{"formula": "free-standing rutile (P42/mnm) TiO2(101) slab with 4 cation layers", "case": "bare", "xc": "r2SCAN+rVV10", "remark": "this method missed its lab check", "interlayer relaxation between cation layers 1 and 2 relative to the bulk (numbered from the surface, averaged over both faces) [%]": -5.7, "interlayer relaxation between cation layers 2 and 3 relative to the bulk (numbered from the surface, averaged over both faces) [%]": 4.6}
{"formula": "freestanding HfO2 membrane with (100) faces and 8 cation layers, derived from the cubic Fm-3m polymorph", "case": "bare, held to its symmetry", "xc": "r2SCAN+rVV10", "remark": "this method missed its lab check; keeps its phase only while its symmetry is held", "interlayer relaxation between cation layers 1 and 2 relative to the bulk (numbered from the surface, averaged over both faces) [%]": -2.7, "interlayer relaxation between cation layers 2 and 3 relative to the bulk (numbered from the surface, averaged over both faces) [%]": 0.8, "interlayer relaxation between cation layers 3 and 4 relative to the bulk (numbered from the surface, averaged over both faces) [%]": -0.2, "interlayer relaxation between cation layers 4 and 5 relative to the bulk (numbered from the surface, averaged over both faces) [%]": 0.0}
{"formula": "free-standing (112) slab of tetragonal (P42/nmc) Hf0.5Zr0.5O2 with 8 cation layers", "case": "indexed on a 3.6 × 3.6 × 5.2 Å cell, Hf and Zr in alternate planes, 2×1 cell, bare", "xc": "r2SCAN+rVV10", "remark": "this method missed its lab check; it may have no barrier to the lower form; only metastable", "interlayer relaxation between cation layers 1 and 2 relative to the bulk (numbered from the surface, averaged over both faces) [%]": -15.6, "interlayer relaxation between cation layers 2 and 3 relative to the bulk (numbered from the surface, averaged over both faces) [%]": 8.4, "interlayer relaxation between cation layers 3 and 4 relative to the bulk (numbered from the surface, averaged over both faces) [%]": -1.4, "interlayer relaxation between cation layers 4 and 5 relative to the bulk (numbered from the surface, averaged over both faces) [%]": -0.2}
{"formula": "unsupported (110) nanosheet comprising 12 cationic layers of orthorhombic Pca21-ZrO2", "case": "polar axis c, bare", "xc": "r2SCAN+rVV10", "remark": "this method missed its lab check", "interlayer relaxation between cation layers 1 and 2 relative to the bulk (numbered from the surface, averaged over both faces) [%]": -17.0, "interlayer relaxation between cation layers 2 and 3 relative to the bulk (numbered from the surface, averaged over both faces) [%]": 7.6, "interlayer relaxation between cation layers 3 and 4 relative to the bulk (numbered from the surface, averaged over both faces) [%]": -4.6, "interlayer relaxation between cation layers 4 and 5 relative to the bulk (numbered from the surface, averaged over both faces) [%]": 1.8, "interlayer relaxation between cation layers 5 and 6 relative to the bulk (numbered from the surface, averaged over both faces) [%]": -1.1, "interlayer relaxation between cation layers 6 and 7 relative to the bulk (numbered from the surface, averaged over both faces) [%]": 0.7}
{"formula": "unsupported (10-10) nanosheet of 6 cation layers taken from the wurtzite polymorph of ZnO (P6_3mc)", "case": "2×1 cell, with 1 × (O replaced by 2 Cl) on each face per 34 Å² cell", "xc": "r2SCAN+rVV10", "remark": "not checked against measurements", "interlayer relaxation between cation layers 1 and 2 relative to the bulk (numbered from the surface, averaged over both faces) [%]": 1.3, "interlayer relaxation between cation layers 2 and 3 relative to the bulk (numbered from the surface, averaged over both faces) [%]": 0.1, "interlayer relaxation between cation layers 3 and 4 relative to the bulk (numbered from the surface, averaged over both faces) [%]": 0.1}
{"formula": "unsupported 8-cation-layer slab model of the (01-12) surface of α-Al2O3 (corundum, R-3c)", "case": "indexed on a 4.8 × 4.8 × 13.0 Å cell, with 2 H2O taken up on each face per 24 Å² cell", "xc": "r2SCAN+rVV10", "remark": "not checked against measurements", "interlayer relaxation between cation layers 1 and 2 relative to the bulk (numbered from the surface, averaged over both faces) [%]": 3.8, "interlayer relaxation between cation layers 2 and 3 relative to the bulk (numbered from the surface, averaged over both faces) [%]": -0.5, "interlayer relaxation between cation layers 3 and 4 relative to the bulk (numbered from the surface, averaged over both faces) [%]": 0.3, "interlayer relaxation between cation layers 4 and 5 relative to the bulk (numbered from the surface, averaged over both faces) [%]": -0.1}
{"formula": "free-standing rutile (P42/mnm) SnO2(101) slab with 6 cation layers", "case": "in-plane lattice relaxed, with areas as cut, bare", "xc": "r2SCAN+rVV10", "remark": "this method missed its lab check", "interlayer relaxation between cation layers 1 and 2 relative to the bulk (numbered from the surface, averaged over both faces) [%]": -0.6, "interlayer relaxation between cation layers 2 and 3 relative to the bulk (numbered from the surface, averaged over both faces) [%]": 1.6, "interlayer relaxation between cation layers 3 and 4 relative to the bulk (numbered from the surface, averaged over both faces) [%]": 0.8}
{"formula": "free-standing rock-salt (Fm-3m) GaN(110) slab with 5 cation layers", "case": "bare", "xc": "r2SCAN+rVV10", "remark": "this method missed its lab check; it may have no barrier to the lower form; only metastable", "interlayer relaxation between cation layers 1 and 2 relative to the bulk (numbered from the surface, averaged over both faces) [%]": -10.4, "interlayer relaxation between cation layers 2 and 3 relative to the bulk (numbered from the surface, averaged over both faces) [%]": 5.2}